{"formula": "beta-Ga2O3", "sg": "C2/m", "case": "C on O's site next to a vacancy of O, charge -2, on the O site with 3 Ga at 1.84 to 1.94 Å and the O site with 4 Ga at 1.87 to 2.07 Å", "xc": "r²SCAN", "Bader charge on a single Ga atom at 1.5 Å from the defect centre [e]": 1.65, "Bader charge on a single Ga atom at 2.2 Å from the defect centre [e]": 1.33, "Bader charge on a single Ga atom at 2.3 Å from the defect centre [e]": 1.67, "Bader charge on a single Ga atom at 2.5 Å from the defect centre [e]": 1.80, "mean Bader charge on 2 O atoms at 2.5 Å from the defect centre [e]": -1.31, "Bader charge on a single O atom at 2.6 Å from the defect centre [e]": -1.32}
{"formula": "bare GaN(10-10) surface", "case": "surface Ga atom (bonded to 3 N, and to N of the adsorbate; 0.1 Å below the adsorbate-free surface's top heavy atom) beside reacted SiMe3(NMe2) (split into C4H12NSi (on Ga and N) and CH3 (on Ga)), surface coverage 1.01 nm⁻²", "xc": "r2SCAN on r2SCAN+rVV10 geometries", "remark": "other products may be lower", "Bader effective charge of gallium in the ground state [e]": 1.60, "Q_Bader of Ga (final state, incl. core-hole charge) [e]": 1.92}
{"formula": "non-crystalline InGaZnO4 carrying 6.9 OH per nm² of surface", "case": "surface Ga atom (bonded to 4 O, and to N of the adsorbate; 2.6 Å below the adsorbate-free surface's top heavy atom) beside intact adsorbed N2H4, surface coverage 0.86 nm⁻²", "xc": "r2SCAN on r2SCAN+rVV10 geometries", "remark": "one small patch, and a learned potential made the glass; the surface is metastable, as it has a lower form", "Bader effective charge of gallium in the ground state [e]": 1.92, "Q_Bader of Ga (final state, incl. core-hole charge) [e]": 2.30}
{"formula": "zinc blende gallium arsenide", "sg": "F-43m, no. 216", "case": "Ge on the As site, charge state -1", "xc": "r²SCAN", "mean Bader charge on 4 Ga atoms at 2.4 Å from the defect centre [e]": 0.55, "mean Bader charge on 11 As atoms at 4.0 Å from the defect centre [e]": -0.67}
{"formula": "Ga_W in a-W2N", "case": "arithmetic mean over sites", "xc": "r²SCAN", "remark": "a learned potential made the glass", "net atomic charge of Ga from Bader analysis [e]": -0.08, "Ga Bader volume [Å3]": 13.7, "Ga magnetic moment [Bohr magnetons]": 0.0, "minimum interatomic distance to Ga [Å]": 2.45}
{"formula": "bare monoclinic-phase HfO2 (-111) substrate", "case": "Ga atom (bonded to 3 C, and to O of the surface) of intact adsorbed GaEt3, surface coverage 0.76 nm⁻²", "xc": "r2SCAN on r2SCAN+rVV10 geometries", "Bader effective charge of gallium in the ground state [e]": 1.36, "Q_Bader of Ga (final state, incl. core-hole charge) [e]": 1.64, "ΔN_Bader of the adsorbate (core-hole state minus ground state, overestimates charge transfer)": 0.19}
{"formula": "CuAu-type InGaAs2", "case": "Cu on the Ga site, In and Ga in alternate (001) planes (the real alloy is mostly random), charge -2, atom: Ga with 4 As at 2.43 to 2.50 Å, 4.1 Å from the defect", "xc": "r²SCAN", "ground-state partial charge on gallium from Bader analysis [e]": 0.66, "defect-induced change in the Bader charge on gallium [e]": -0.02}
{"formula": "HfZrO4", "sg": "Pc", "case": "Ga on Hf's site next to interstitial H, polar orthorhombic phase, Hf and Zr in alternate (001) planes, charge 0, atom: Ga with 6 O at 1.95 to 2.07 Å, part of the defect", "xc": "r²SCAN", "ground-state partial charge on gallium from Bader analysis [e]": 1.98}
{"formula": "Ga adatom on a free-standing 1H-WSe2 monolayer with a V_Se2 column vacancy (top and bottom Se of the same column missing)", "case": "at its landing site", "xc": "r2SCAN+rVV10", "net atomic charge of Ga from Bader analysis [e]": 0.35, "site-projected moment of Ga (Hirshfeld scheme) [Bohr magnetons]": 0.05, "M_tot [Bohr magnetons]": 1, "shortest Ga–W interatomic distance [Å]": 3.05}
{"formula": "RuAl (ruthenium aluminide)", "sg": "Pm-3m, no. 221", "case": "Ga_Ru at the (112) APB, 1/2[11-1] translation, with the structure then moved off ideal parallel to the fault plane", "xc": "r²SCAN", "Bader charge of Ga at the site nearest the fault plane [e]": -0.17, "dNN(Ga), site closest to fault plane [Å]": 2.555, "Q_Bader(Ga), far from the fault [e]": -0.52, "Ga nearest-neighbour distance far from the fault plane [Å]": 2.693, "defect relaxation volume away from the fault, in the bulk-like region [Å3]": 2.6}
{"formula": "NiAl (nickel monoaluminide)", "sg": "Pm-3m, no. 221", "case": "Ga diffusion by exchange with a vacancy, substituting for Al, as a complex with a vacant Al site", "xc": "r²SCAN", "q_Bader(Ga) at the transition state [e]": 0.21, "Ga magnetic moment at the saddle point [Bohr magnetons]": 0.0, "defect relaxation volume in the saddle-point configuration [Å3]": 0.1, "d_min(Ga-Ni) at the TS [Å]": 2.45, "d_min(Ga-Al) at the TS [Å]": 2.83}
{"formula": "Ga adatom on a free-standing 1T-ZrS2 monolayer containing a single top-layer S vacancy", "case": "as adsorbed, bottom-side approach", "xc": "r2SCAN+rVV10", "net atomic charge of Ga from Bader analysis [e]": 0.67, "shortest Ga–S interatomic distance [Å]": 2.67}